r2SCAN gives K2SrCdSb2 (Pmc2_1) a formation energy of -0.79 eV/atom.